DFT results

1. Sr$_8$PdGa$_2$ (C2/m, #12): r2SCAN plasma frequency 1.61 eV, rms Fermi velocity 2.27 ×10⁵ m/s, resistivity times mean free path 47.1 ×10⁻¹⁶ Ω m², lowest plasma frequency 1.48 eV, highest plasma frequency 1.72 eV, resistivity times mean free path along best axis 42.5 ×10⁻¹⁶ Ω m²